Calculated properties

FrBi(SO4)2 (R-3) was studied in DFT (r2SCAN), where its conduction-band effective mass parallel to the ab plane equals 0.82 m0 and its m_e*[001] equals 1.4 m0.

Within DFT (r2SCAN), LaSc4Ag5 (P4/mmm) is found to have an ω_p of 4.40 eV, a v_F,rms of 4.83 ×10⁵ m/s, a ρλ of 12.7 ×10⁻¹⁶ Ω m², a ħω_p,min of 2.94 eV, a ħω_p (max) of 4.98 eV and a ρλ product along the best axis of 10.0 ×10⁻¹⁶ Ω m².

La2WMoC3 (Cm) was studied in DFT (r2SCAN) (remark: metallic, and in good metals electrons carry most of the heat), where its bulk modulus divided by modulus of rigidity equals 1.79, its speed of sound (longitudinal) equals 5.31 km/s, its transverse elastic wave velocity v_t equals 3.01 km/s, its v_m equals 3.34 km/s, its Debye temperature θ_D equals 391 K and its minimum lattice thermal conductivity equals 0.97 W/(m K).

Cd3AsI2Cl (Pm) was studied in r2SCAN+rVV10, where its average partial charge on cadmium by Bader partitioning equals 0.75 e, its average partial charge on arsenic by Bader partitioning equals -0.67 e, its average partial charge on iodine by Bader partitioning equals -0.45 e and its average partial charge on chlorine by Bader partitioning equals -0.67 e.

The 237Np Mössbauer spectrum of LiNpO2(AsO4) (P-1) was studied in DFT (r2SCAN), where its mean isomer shift δ with respect to NpAl2 equals -50 mm/s.

Within hybrid DFT (HSE06), K2NaPuO5 (Immm) is found to have a calculated minimum vertical gap between the valence and conduction bands of 3.22 eV.

Within hybrid DFT (HSE06), C12H12CuN10O6 (P-1) is found to have a calculated minimum vertical gap between the valence and conduction bands of 3.91 eV.

skutterudite rhodium triarsenide was studied in DFT (r2SCAN), where its bulk modulus divided by modulus of rigidity equals 1.53, its speed of sound (longitudinal) equals 5.82 km/s, its transverse elastic wave velocity v_t equals 3.44 km/s, its v_m equals 3.81 km/s, its Debye temperature θ_D equals 424 K and its minimum lattice thermal conductivity equals 0.99 W/(m K).

Within r2SCAN+rVV10, Na2BaPbCl6 (R3) is found to have a nearest-neighbour Na–Cl distance of 2.70 Å, a nearest-neighbour Pb–Cl distance of 2.89 Å and a nearest-neighbour Ba–Cl distance of 3.04 Å.

Within r2SCAN+U+rVV10, Mg2VI6 (P-31m) is found to have an average electron effective mass of 4.20 m0.

BaAu6Zn12 (R-3m) was studied in DFT (r2SCAN), where its bulk resistivity times mean free path along the axis where the product is largest equals 18.8 ×10⁻¹⁶ Ω m².

Li4(OH)3Cl (P21/m) was studied in r2SCAN with spin–orbit coupling, where its spin splitting of the valence band equals 0.00 meV, its valence-band spin-splitting coefficient α equals 0.00 eV Å, its energy separation of the spin-split conduction bands equals 0.00 meV and its spin-splitting strength α in the conduction band equals 0.00 eV Å.